DFT results

C4 Fe3 O12 Sr1 (space group R3) / r2SCAN+U / formation energy: -1.82 eV/atom
n-decane (C₁₀H₂₂) / DFT-HSE06 / computed E_gap: 8.12 eV
ordered BaTe₀.₂₅Se₀.₇₅ (space group I4/mmm) / r2SCAN+rVV10 / bulk modulus B: 38 GPa
Fe1 O3 Ti1 (space group Cc) / r2SCAN+U / bulk modulus B: 180 GPa; vs experiment: Fe1 O3 Ti1 (ilmenite, R-3): bulk modulus = 170 GPa (298 K)
Au3 Rh2 Zr3 (space group P-62m) / DFT-r2SCAN / ε_2^inter(3 eV): 17 / ε_2^inter(5 eV): 10
CH₂HgN₅ (space group P2₁/c) / r2SCAN+rVV10 / number of electrons in occupied 5d states per Hg atom: 9.9 / VBM-referenced center of mass of the occupied Hg 5d partial DOS: -5.50 eV / number of electrons in occupied 2p states per C atom: 2.0 / VBM-referenced center of mass of the occupied C 2p partial DOS: -6.88 eV / number of electrons in occupied 2p states per N atom: 3.6 / VBM-referenced center of mass of the occupied N 2p partial DOS: -4.99 eV
SrMg2Hf2O7 (space group I4/mmm) / r2SCAN + SOC / valence-band spin splitting: 0.00 meV / spin-splitting parameter α of the valence band: 0.00 eV Å / spin splitting of the conduction band: 0.00 meV / spin-splitting coefficient α for conduction electrons: 0.00 eV Å
Fe1 K2 P2 S6 (space group P2₁/c) / r2SCAN shifted to the HSE06 gap / direct absorption edge (α = 1 μm⁻¹): 3.99 eV / computed energy difference ΔE (absorption onset minus band gap): 0.60 eV / direct absorption edge (α = 10 μm⁻¹): 4.17 eV / direct absorption coefficient at 589 nm: 0.00 per μm / η_max of an ideal 0.5 μm thick solar cell (direct transitions only): 0.2 %
Br1 Gd1 Te1 (space group Pmmn) / r2SCAN+rVV10 / magnetic moment: 0.00 Bohr magnetons per atom
PbV2O6 (space group C2/m) / r2SCAN + SOC / valence-band spin splitting: 0.00 meV / spin-splitting parameter α of the valence band: 0.00 eV Å / spin splitting of the conduction band: 0.00 meV / spin-splitting coefficient α for conduction electrons: 0.00 eV Å
As1 Ca2 H1 (space group P4/nmm) / DFT-r2SCAN / m_e*: 0.60 m0
C₁₄H₂₂Cd₂N₆O₁₂ (space group P-1) / r2SCAN+rVV10 / elastic stiffness constant C44: 4.6 GPa / elastic stiffness constant C55: 11.5 GPa / elastic stiffness constant C66: 6.7 GPa / elastic stiffness constant C14: -1.3 GPa / elastic stiffness constant C15: 5.0 GPa / elastic stiffness constant C16: -1.0 GPa
Np1 O12 Yb6 (space group R-3) / r2SCAN shifted to the HSE06 gap / refractive index perpendicular to the c axis at 589 nm: 2.09 / RI at 589 nm (along c): 2.03
Ba1 Rb2 Se4 Zn2 (space group C2/m) / r2SCAN+rVV10 / electron density-of-states effective mass: 0.26 m0 / effective density of states in the conduction band at room temperature: 3.3e+18 cm⁻³ / energy difference between the first and second conduction bands: 0.49 eV / m_h: 1.0 m0 / hole DOS effective mass: 1.9 m0 / hole effective density of states (Nv) at room temperature: 6.6e+19 cm⁻³
Ag4 La3 Si2 (space group C2/m) / DFT-r2SCAN / ε_2^inter(0.5 eV): 30 / ε_2^inter(0.75 eV): 25 / ε_2^inter(1 eV): 30 / ε_2^inter(1.25 eV): 29 / ε_2^inter(1.5 eV): 25 / ε_2^inter(2 eV): 15
β-Ga₂Se₃ (space group Cc) / DFT-r2SCAN / elastic stiffness constant C44: 21.7 GPa / elastic stiffness constant C55: 21.2 GPa / elastic stiffness constant C66: 25.4 GPa / elastic stiffness constant C15: 7.6 GPa / elastic stiffness constant C25: -8.4 GPa / elastic stiffness constant C35: -3.1 GPa